r²SCAN + harmonic transition-state theory gives an As DB (AsGaIn back-bonded) near Al2O3/In0.5Ga0.5As(001) with As termination (1.4 Å into the In0.5Ga0.5As from interface 2, the lower As-terminated (001) face of In0.5Ga0.5As against Al2O3, total charge 0, reaction: As-H → H in one of that atom's back bonds) (remark: one path at one site in one model; the bonds that change differ from those named; the reactants have a lower arrangement; only H's modes are counted; no tunnelling; not checked against measurements) a KIE (kH/kD) of the forward reaction at 125 °C of 2.2 and a KIE (kH/kD) of the forward reaction at 400 °C of 1.7. DD-RSH-CAM gives Be substituting for Ca in CaF2 (calcium fluoride) (Fm-3m) (remark: this charge state isn't settled) a Be–F nearest-neighbour bond length for charge +3 of 1.53 Å, a magnitude of the Be displacement from its lattice site for defect charge +3 of 0.97 Å, a Be–F nearest-neighbour bond length for charge +1 of 1.49 Å, a magnitude of the Be displacement from its lattice site for defect charge +1 of 1.05 Å, a Be–F nearest-neighbour bond length for charge 0 of 1.53 Å and a magnitude of the Be displacement from its lattice site for defect charge 0 of 1.12 Å. harmonic transition-state theory on r²SCAN+rVV10//rev-vdW-DF2 predicts that the reaction CH2CHCCCHCHC* + O* → CHCHCCCHCHC* + OH* on Ir(100) (remark: the same calculation in rev-vdW-DF2 missed its lab check on barriers) has a log10 k_fwd (s⁻¹ per site, unit coverages) at 200 °C of 1.8, a log10 k_fwd (s⁻¹ per site, unit coverages) at 300 °C of 3.8, a log10 k_fwd (s⁻¹ per site, unit coverages) at 400 °C of 5.1 and a log10 of the reverse rate constant in s⁻¹ at 300 °C, per site at unit coverages of 0.1. ωB97X-D3(BJ) predicts that gaseous SiCl3(hfac) (name: trichloro(hexafluoroacetylacetonato)silane) has a narrowest Cl–Si–O angle of 75 deg, a maximum Cl–Si–O valence angle of 172 deg and an O–Si–O valence angle of 65 deg. HSE06 on r²SCAN geometries gives a Ga atom (bonded to 5 O; 3.79 Å from the defect) at an O vacancy (charge +2; the missing O was bonded to 2 In and 1 Ga; nearest metals Ga at 2.1 Å, In at 2.4 Å, In at 2.4 Å, In at 3.5 Å and Ga at 3.7 Å) in amorphous In-Ga-Zn-O (In:Ga:Zn = 3:2:1) (remark: such values missed their lab check; a learned potential made the glass) a ⁷¹Ga quadrupole coupling constant (C_Q) of 25.2 MHz. HSE06 on r²SCAN+rVV10 geometries gives wurtzite AlN with Mg on 37.5% of the cation sites and W on 12.5% of the cation sites (stress-free, one quasi-random Al24Mg18W6N48 cell, uniform polarization reversal through the layered hexagonal structure) (remark: not checked against measurements; an electronic state is unsure; a structure wasn't relaxed in its final electronic state; a structure has almost no gap, so the k-mesh may be too coarse; sensitive to the k-mesh or electronic state) a polarization switching barrier of 49.2 meV per formula unit. r²SCAN gives an O atom (bonded to 1 In and 3 Zn; to 2 In and 2 Zn without the defect; 2.64 Å from the defect) at an O vacancy (charge 0; the missing O was bonded to 4 Zn; nearest metals Zn at 1.2 Å, Zn at 1.5 Å, Zn at 2.6 Å, Zn at 3.0 Å and Zn at 3.0 Å) in amorphous indium-zinc oxide (1:3 In:Zn) (remark: not checked against measurements; a learned potential made the glass; it may ionize in a larger cell; includes a lasting rearrangement of the glass; with the core hole its sign may differ) an initial-state O 1s binding energy relative to the average for oxygen in the defect-free film of 0.37 eV and an O 1s binding energy shift without final-state effects, relative to the same atom in the absence of the defect of 0.22 eV. HSE06 ΔSCF predicts that an O atom (bonded to 1 H at 0.98 Å and 3 In at 2.19 to 2.28 Å; bonded to the added H; 3.1 Å into the amorphous In2O3 from the interface) at an In vacancy with added 3 H (charge +6; 3.0 Å into the amorphous In2O3 from the interface) in a stack of amorphous In2O3 capped with amorphous HfO2 (remark: atoms' shifts narrowly missed their lab check; one small model of the interface; includes a wider rearrangement of the stack; an unsure alignment) has an O 1s chemical shift relative to the same atom in the absence of the defect of 2.73 eV. LAK on r²SCAN geometries gives InGaZnO4 (space group R3m) doped with 1.4×10²¹ cm⁻³ V on 11.1% of the Zn sites (crystal with Ga and Zn in separate layers, periodic array of neutral dopants, at the undoped r2SCAN lattice, no spin-orbit coupling) (remark: the same calculation in HSE06 missed its lab check) an EF relative to the VB edge of 3.451 eV, an energy upshift ΔE of the fundamental absorption edge of 1.479 eV, an electron conductivity effective mass of 0.476 mₑ and an unscreened plasma frequency of 1.99 eV. r²SCAN predicts that O hopping between interstitial positions in V2AlC (vanadium aluminum carbide) (P6_3/mmc) (at the highest saddle for diffusion within the (001) plane, O next to 2 Al and 1 V) has a vibrational quantum of O for the lower of two modes orthogonal to the reaction coordinate (rigid host) of 58 meV and a ħω of O (stiffer of two modes perpendicular to the path, fixed host) of 72 meV. HSE predicts that C on O's site next to La on Hf's site in monoclinic HfO2 (P21/c) (on the O site with 4 Hf neighbours at a mean 2.20 Å, net spin 1 μB at charge -2 and 0 μB at charge -3, in a metastable form at charge -3) (remark: the pair isn't bound at some charges; such energies were too low in their lab check) has an Eem for electron capture at q = -2 (vertical, if radiative) of 0.84 eV and an optical ionization energy (vertical) for electron detrapping from charge -3 of 2.72 eV. LDA predicts that a parallel bilayer of H-WTe2 on SnS2 in AbC BcB stacking (sites lettered from the bottom, anions in capitals, strained to a common lattice) (remark: not checked against measurements; rough, as the gap is nearly or fully closed) has a computed bandgap energy of 0.05 eV. r²SCAN ΔSCF gives a Ga atom (neighbours O at 1.86, 1.89, 2.02 and 2.21 Å; H at 1.59 Å; nearest metal Ga at 2.84 Å; 1.59 Å from the defect) at an O vacancy holding two H (charge 0; as two H on metals; the missing O was bonded to 2 Ga and 1 Zn; nearest metals Ga at 1.8 Å, Ga at 2.1 Å, Zn at 2.1 Å, Ga at 3.5 Å and Zn at 3.7 Å) in amorphous Ga-Zn oxide (Ga:Zn = 1:1) (remark: not checked against measurements; a learned potential made the glass) a Ga 2p core-level shift (CLS) from the mean Ga binding energy in the pristine film of 0.28 eV. HSE predicts that Ga on Si's site next to interstitial Fe in diamond cubic Si (Fd-3m) (net spin 4 μB at charge +1 and 3 μB at charge 0) (remark: the carrier changes its orbital on the way; such barriers missed their lab check, and real ones can be far lower) has a ΔEb for e⁻ capture (Marcus), initial charge state +1 of 2.09 eV and a Marcus barrier for valence-band hole capture by the 0 charge state of 0.07 eV. r²SCAN+rVV10//rev-vdW-DF2 predicts that the cleavage of SiHCl3* into SiCl3* and H* on the (111) face of Ni/Si-terminated NiSi predosed with 1.9 Me-amd per square nanometre (1.54 nm² cell, Me-amd: N,N'-dimethylacetamidinate) (remark: the same calculation in rev-vdW-DF2 missed its lab check on clean surfaces' barriers; the layer rearranges into a higher form than its reference, and a lower one may exist; the search may have missed a lower arrangement of the layer; the clean surface's cell may differ in width) has a TS energy shift, covered minus clean surface, gas-referenced of 0.15 eV. GGA-PBEsol gives the band of the umbrella of CH3 bonded to Ga (2 modes per cell) at the reacting site after the step O-SiMe3* + GaMe3 → O-GaMe2* + SiMe4 (earlier: SiMe3(NMe2) binds at O-H and loses NMe2 as HNMe2) on SiO2(101) (α-cristobalite, 4.9 single silanols/nm²) (1.6 nm² cell) (remark: not checked against measurements; the product may have lower forms) an absolute IR intensity A per cell (E-field perpendicular to the surface) of 4.9 km/mol. ωB97M-V/SMD//B3LYP-D4 gives Al–N bond scission in AlCl2(H2O)-NHAl(OH)2(H2O), a molecular model of AlN, via acidic hydrolysis with H3O⁺ in water (3 further explicit waters, etchant at 1 mol/L, hydrolysis) (remark: this method missed its lab check; the change with temperature is unreliable; the metal has fewer neighbors than in many solids, so may react far more easily than its film; the metal may hold too few waters; ωB97M-V's barriers on metals are below measured ones; forms with a further bridge, which can be much lower, were left out) an overall free-energy barrier ΔG‡ (80 °C, largest climb from the reactants or any earlier minimum) of 39.5 kJ/mol, a common logarithm of the transition-state theory (TST) rate per bond per second in 1 molar etchant at 80 °C of 7.0, an overall free-energy barrier ΔG‡ (160 °C, largest climb from the reactants or any earlier minimum) of 48.6 kJ/mol and a common logarithm of the transition-state theory (TST) rate per bond per second in 1 molar etchant at 160 °C of 7.1. GGA-PBEsol gives In at the Σ5 symmetric tilt grain boundary on the (210) plane with [001] tilt axis in fcc Rh (one solute atom per 0.81 nm²) (remark: only its sign in r2SCAN was checked against measurements) an effect of solute on work of separation, per solute atom, Rice-Wang (positive = cohesion-enhancing, negative = embrittling), ground-state solute site on either fracture surface of -1.08 eV. rev-vdW-DF2 gives a supported Mg_2 cluster on SiC(0001) (4H polytype, one terminal H on every top Si site) (lowest form found, unreacted with the surface) (remark: the same calculation in r2SCAN+rVV10 missed its lab check) a cluster binding energy per atom vs. separated adatoms on the surface (positive = bound) of 0.04 eV, a binding energy of one atom to the rest of the adsorbed cluster, relative to an isolated adatom (positive if bound) of 0.09 eV, a formation energy per atom with respect to bulk metal of 1.21 eV and a cohesive energy per atom of the adsorbed cluster, including its bonding to the surface, vs. free atoms (positive = bound) of 0.17 eV. r²SCAN on r²SCAN+rVV10 geometries gives a C atom (bonded to 3 H and C; one of 4 alike) of intact adsorbed (di-sec-butylamino)silane on bare Cu(111) (coverage 1.14 per nm²) an atoms-in-molecules (AIM) charge on C in the ground state of 0.03 e and a spread of initial-state C 1s binding-energy shifts over like sites (maximum minus minimum) of 0.19 eV. r²SCAN + T-matrix gives Pb substituting for Ga in alpha-gallium nitride (charge +1) (remark: not checked against measurements; the defect's scattering is probably a little low; a charged defect's resonance can depend on the cell's size) a lowest phonon scattering resonance frequency (sharp or broad) from phase-shift analysis of 2.9 THz. DD-r²SCAN + one-dimensional multiphonon theory with HSE06 coupling predicts that a Se-on-Zn antisite in sphalerite zinc selenide (net spin 0 μB at charge +2 and 1 μB at charge +1) (remark: a lower electronic state was found; the carrier changes its orbital on the way; such values missed their lab check badly, and real capture can be far faster) has a hole capture cross-section σp at 300 K via direct multiphonon emission, defect charge q = +1 before capture of 5.8e-19 cm². HSE06 on r²SCAN geometries predicts that an O atom (bonded to 4 In; 3.42 Å from the defect) at an O vacancy (charge +2; the missing O was bonded to 4 In; nearest metals In at 1.8 Å, In at 2.4 Å, In at 2.9 Å, In at 3.0 Å and Zn at 3.2 Å) in amorphous indium-zinc oxide (5:1 In:Zn) (remark: such values missed their lab check; a learned potential made the glass) has a ¹⁷O quadrupole coupling constant (C_Q) of 3.40 MHz. rev-vdW-DF2 gives CH2CCHCCH(ads) → CH2CCH(ads) + CHC(ads) on NiAl(100) with Al termination a length of the breaking C-C bond at the TS of 2.05 Å, a ν_imag of the transition state (magnitude, slab frozen) of 378 cm⁻¹, a q_Bader(ads) at the TS of -4.01 e and a ZPE difference between transition state and initial state of -0.08 eV. HSE gives Ir on In's site in bixbyite In2O3 (Ia-3) (charge +1, spin 1/2, on the In site with 6 O at a mean 2.18 Å, about Ci symmetry, nucleus: In with 6 O at 2.11 to 2.22 Å, 3.83 Å from the atom with the most spin, mean of 4 alike) (remark: the isotropic part lacks core polarization) an indium-115 isotropic HFC constant of 8.87 MHz and an axial component of the ¹¹⁵In hyperfine tensor, (A∥ − a_iso)/2 of 1.11 MHz. r²SCAN on HSE06 geometries gives Al substituting for Zr next to F substituting for O in ordered Hf0.5Zr0.5O2 (Pc) (polar orthorhombic phase, Hf and Zr in alternate (001) planes, charge +1, spin 1/2, on the O site with 2 Hf and 1 Zr at a mean 2.11 Å, about C1 symmetry, nucleus: Hf with 7 O at 2.02 to 2.30 Å, 2.3 Å from the atom with the most spin) (remark: a lower, rearranged state exists; the isotropic part lacks core polarization) a ¹⁷⁷Hf Fermi contact hyperfine interaction of -9.05 MHz and a ¹⁷⁷Hf anisotropic hyperfine parameter b (A∥ = a + 2b) of -0.22 MHz. GGA-PBEsol predicts that the polar Pca2₁ phase of ZrO2 with 3.12 cat.% Ge and 3.12 cat.% Ce (stress-free, one quasi-random Zr30GeCeO64 cell) has a mean static k value at fixed strain of 27.3, a κ along the long axis a (static, fixed strain) of 22.7, a constant-strain static dielectric constant, b-axis component of 29.5 and a static dielectric constant parallel to the polarization axis c at constant strain of 29.6. r²SCAN molecular dynamics predicts that one impact of a neutral 25 eV Ar atom on initially bare TiN(100), after adding 8.4 O per nm² (incident along the normal, on a line that passes 1.91 Å from O 0.2 Å above the top and 0.89 Å from N 2.0 Å below the top, slab at 0 K, depths below the host's highest atom, negative above it) (remark: one trajectory, not a mean) has an E_kin,proj(t = 1.2 fs) of 25.02 eV, an E_kin,proj(t = 7.1 fs) of 24.95 eV, an E_kin,proj(t = 13 fs) of 24.56 eV, an E_kin,proj(t = 19 fs) of 23.58 eV, an E_kin,proj(t = 25 fs) of 22.59 eV and an E_kin,proj(t = 31.2 fs) of 19.66 eV. r²SCAN molecular dynamics predicts that the recoil ejection of H from the surface of F,H-passivated AlN(10-10) (1 F per outermost Al, 1 H per outermost N) (kick along the outward normal to the H atom, which has 1 H-N bond to the surface and lies 0.64 Å below the highest atom, 0.93 nm² cell at 0 K, one trajectory after a recoil of 5.507 eV) has a restoring force F acting on the recoiling H atom at 1.79 fs of 4.90 eV/Å, a restoring force F acting on the recoiling H atom at 4.32 fs of 2.54 eV/Å, a restoring force F acting on the recoiling H atom at 8.34 fs of 0.85 eV/Å, a restoring force F acting on the recoiling H atom at 14.13 fs of 0.29 eV/Å and a restoring force F acting on the recoiling H atom at 21.44 fs of 0.11 eV/Å. r²SCAN gives a freestanding 2.95 nm (001) film of NbAs (niobium arsenide) (I4_1md) (20 atomic layers, unlike faces with the top one Nb-terminated, with 8.3 H atoms/nm² adsorbed in an ordered layer on the top face) (remark: this method missed its lab check on elements' work functions; magnetic here, unlike the bulk, perhaps spuriously; not relaxed again in its lowest spin state) a (Φ_top + Φ_bottom)/2 of 5.20 eV. optB86b-vdW on r²SCAN geometries gives In migration by the vacancy mechanism in Ni3Si (Pm-3m) (starting from In on Ni's site and a vacancy of Ni, whose lowest pair has In moved to Si's site) (remark: not checked against measurements; an upper bound; activation energies built on it missed their lab check) a migration energy for three-dimensional diffusion of 1.21 eV and an energy of the highest solute–vacancy exchange transition state above the lowest-energy solute–vacancy pair of 0.39 eV. LAK on r²SCAN geometries predicts that an O atom (bonded to 2 Ga and 1 Zn at 1.84 to 2.02 Å) in amorphous Ga-Zn oxide (Ga:Zn = 1:2) (defect-free, quenched sample 6) (remark: such values missed their lab check; a learned potential made the glass) has a ¹⁷O quadrupole coupling constant (C_Q) of 4.03 MHz.